| Formula | Space group | System | Functional | Remark | Result |
|---|---|---|---|---|---|
| (101)-oriented Au2SiTe4 surface | I-42m | 15.6 Å thick layer | HISS | doubtful: it includes the strain energy of another functional's geometry | surface formation energy 0.18 J/m² |
| Ir5MoV4 | P4/mmm | - | DFT-LDA | - | theoretical band gap 0.00 eV |
| BiPtCuS3 | P212121 | - | HSE12s | - | theoretical width of the largest electronic gap close to E_F 1.624 eV; theoretical HOMO-LUMO energy gap ΔE_HL 1.624 eV |
| GaPdSc | P-6m2 | - | GGA-PBEsol | - | wavenumber of the lowest-lying optical phonon at the Brillouin zone centre (negative if imaginary) 100.7 cm-1 |
| Hg4SeTe3 | Pmn21 | P substituting for Se, 1 in 4 | r²SCAN+SOC | - | substitution energy 1.08 eV |
| YSc5S6 | C2/m | (010) surface, 16.5 Å film | AM05 | doubtful: it includes the strain energy of another functional's geometry | surface formation energy 1.11 J/m² |
| Ni2FeNb | I4/mmm | - | r2SCAN meta-GGA | doubtful: it includes the strain energy of another functional's geometry | heat of formation -0.12 eV atom⁻¹ |
| KICl2 | R-3m | Se substituting for I, 1 in 7 | PBEsol+SOC | - | cell spin magnetic moment 1.001 μB; highest spin moment of any atom 0.482 μB; largest orbital moment magnitude on any atom 0.439 μB |